At the PBEsol level, the band of the antisymmetric Si-H stretch of SiH3 bonded to Si (one mode per cell) at the reacting site after the step SiH4(g) → SiH3* + H* (at an atom of a step's edge and the lower terrace's nearest (bare Si and bare C); with very narrow terraces) on otherwise H-covered 4H-SiC(000-1) with bilayer steps (cell area 2.6 nm²) (remark: not checked against measurements; the product may have lower forms; rough, from few k-points) shows an in-plane infrared intensity Ix + Iy per cell of 200 km/mol.

At the r²SCAN+rVV10 level, TiCl₄ adsorbed on fluorinated rutile TiO₂(110) with 5.2 terminal and 5.2 bridging F per nm² (coverage 0.87 × 10¹⁴ cm⁻², molecular state) (remark: the surface is metastable, as it has a lower form) shows a min. nonbonded d(Ti···F), Ti in adsorbate, F in surface of 3.07 Å and a largest change in Ti-Cl bond length on adsorption of 0.011 Å.

According to B2GP-PLYP-D3(BJ)//ωB97X-D3(BJ), gaseous Ru(OMe)2⁺ (doublet, cation of: dimethoxoruthenium) (remark: a ground state's spin is unsure) has a change in electronic energy from doublet to quartet of 0.29 eV.

At the r²SCAN+rVV10 level, pseudomorphic zinc on palladium (100) (3-layer film) (remark: the program warned about an electronic state; the slab's magnetism may be an artefact) shows an E_vac − EF of 4.36 eV, a nearest-neighbour distance between first-layer atoms and substrate Pd atoms of 2.58 Å, a Bader atomic charge averaged over the first layer of 0.30 e and a top-layer spin magnetic moment per atom (Hirshfeld, absolute value) of 0.00 Bohr magnetons.

According to r²SCAN+rVV10, a surface N atom (bonded to 2 H and Al, and to Hf of the adsorbate; donating 2 H bonds to N; level with the adsorbate-free surface's top heavy atom) beside the adsorbed product of the step N-H* + N-Hf(NH2)3* → (N)2Hf(NH2)2* + NH3 (earlier: HfCl4 binds at N-H and loses Cl as HCl, then NH3 replaces the grafted group's Cl with NH2, releasing HCl (three times)) on AlN(101̄0) slab with each top Al terminated by a single NH₂ and each top N by a single H (surface concentration Γ = 1.08 nm⁻²) (remark: the product may have lower forms) has a bond length d(N-H) of 1.02 Å, a bond length d(N-Al) of 1.88 Å, a length of the N-Hf bond to the adsorbed species of 2.35 Å and a shortest donated H···N hydrogen-bond length of 2.19 Å.

According to r²SCAN+rVV10, the reaction SiMe2(tBu)(NMe2) → SiMe2(tBu)* + NMe2* (with further changes of bonds; SiMe2(tBu)(NMe2) = (tert-butyl)(dimethylamino)dimethylsilane) on amorphous HfO2 with 6.7 OH per nm² (1.19 nm² cell) (remark: one patch of a glass that a learned potential made) has a Si–O separation at the saddle point for the bond that forms of 1.90 Å, a N–Hf separation at the saddle point for the bond that forms of 3.01 Å, a dTS(Si–N) of the bond cleaved in the reaction of 2.07 Å and a TS imaginary frequency (lower bound) of 67 1/cm.

According to ωB97M(2) with measured sublimation enthalpies, the reaction Ir(C2H4)2Cp(g) + 9 (CH3)2NNH2(g) → Ir(s) + 9 CH3NCH2(g) + 9 HCN(g) + 31/2 H2(g) (remark: the same calculation in ωB97M-V missed its lab check) has a ΔH(298 K) of reaction of 11.41 eV.

At the a collision-limit estimate on CCSD(T)//PBE0-D3(BJ) level, the gas-phase reaction TaF2 → TaF + F (remark: not checked against measurements; a ground state's spin is unsure; spin-orbit coupling is treated only roughly; the program warned about an electronic state) shows a log₁₀ of the upper-bound high-pressure-limit rate coefficient in s⁻¹ at 200 °C of -56.6, a log₁₀ of the upper-bound high-pressure-limit rate coefficient in s⁻¹ at 300 °C of -44.0 and a log₁₀ of the upper-bound high-pressure-limit rate coefficient in s⁻¹ at 400 °C of -35.1.

At the ωB97M-V//ωB97X-D3(BJ) level, gaseous InMe2(CH2SiMe3) (name: dimethyl(trimethylsilylmethyl)indium) (remark: not checked against measurements) shows a vertical ionization energy of 8.57 eV, an IP_ad of 7.71 eV, an adiabatic EA of 0.41 eV and a VDE (anion) of 1.13 eV.

At the harmonic transition-state theory on rev-vdW-DF2 level, the reaction CH2NH2* → CH2NH* + H* on Al-terminated RuAl(100) (remark: this method missed its lab check on barriers) shows a log10 of the forward rate constant in s⁻¹ at 200 °C of 3.9, a log10 of the forward rate constant in s⁻¹ at 300 °C of 5.5, a log10 of the forward rate constant in s⁻¹ at 400 °C of 6.6 and a log10 of the reverse reaction rate per site in s⁻¹ at unit coverages and 300 °C of 7.0.

According to ωB97M-V//ωB97X-D3(BJ), the gas-phase DEA channel Ga(NCO)₃ + e⁻ → Ga(NCO)₂⁻ + NCO (remark: not checked against measurements) has a thermochemical threshold at 0 K of 0.96 eV.

At the LC-ωPBE-D3(BJ)/SMD//B3LYP-D4 level, the aqueous cleavage of the Ge-Si bond of GeH-Si at a corner of a ten-atom cage cut from silicon and capped with H, as on a (111) face, with Si elsewhere (a cluster model of SiGe) by OH⁻ (microsolvated by 3 additional H2O, c(etchant) = 1 mol/L, direct path without an adduct) (remark: this method missed its lab check; the change with temperature is unreliable; ωB97M-V's barriers for Ge and SiGe are far above those from measured etch rates) shows a decadic logarithm of the Eyring–Polanyi rate per bond in s⁻¹ at 80 °C with etchant at 1 mol dm⁻³ of -10.4.

At the HSE06 level, a substitutional N impurity at the O site (N_O) in low quartz (silicon(IV) oxide) (q = +1, S = 1, approximate C1 symmetry) (remark: HSE06, which gave the structure, may spread the hole too far) shows a total spin population on the N atoms of 1.76 electrons, a total spin population on the O atoms of 0.25 electrons and a total spin population on the Si atoms of -0.01 electrons.

According to DD-r²SCAN, a substitutional Re impurity at the Si site (Re_Si) in zinc blende SiGe (ordered alloy, total magnetic moment 1 μB for q = 0 and 0 μB for q = -1) (remark: such values missed their lab check) has a relaxation energy in charge state 0, from the equilibrium geometry of charge state -1 of 0.05 eV, a Huang–Rhys S of the final charge state 0 after a vertical transition at the geometry of charge state -1 of 1.8, an effective harmonic phonon energy of the q = 0 potential energy curve in the 0/-1 configuration coordinate diagram of 26 meV, a relaxation energy in charge state -1, from the equilibrium geometry of charge state 0 of 0.05 eV, a Huang–Rhys S of the final charge state -1 after a vertical transition at the geometry of charge state 0 of 1.8 and an effective harmonic phonon energy of the q = -1 potential energy curve in the 0/-1 configuration coordinate diagram of 27 meV.

At the r²SCAN+rVV10 level, initially bare InP(110), after adsorbing 8.2 HF per nm² (1.47 nm² cell) (remark: a rebuilt layer, which a real surface needn't reach; from a provisional projection) shows a mean H-P ICOHP for added H bonded to 1 P of -6.45 eV and a ⟨ICOBI⟩(H–P), added H, CN_P = 1 of 0.97.

At the r²SCAN level, an O atom (bonded to 3 In and 1 Ga; 3.84 Å from the defect) at interstitial H (charge -1; as a hydroxyl; nearest metals Ga at 2.4 Å, Ga at 2.5 Å, In at 2.7 Å, In at 2.7 Å and Ga at 2.7 Å) in amorphous In-Ga-O with In:Ga = 1:1 (remark: not checked against measurements; a learned potential made the glass; metals trap two of the electrons, and in HSE06 such forms are almost never as stable as charge +1; includes a lasting rearrangement of the glass; without the cell's charged background, about 0.2 eV higher per unit of positive charge; with the core hole its sign may differ) shows an initial-state O 1s binding energy relative to the average for oxygen in the defect-free film of 0.06 eV and an O 1s binding energy shift without final-state effects, relative to the same atom in the absence of the defect of 0.08 eV.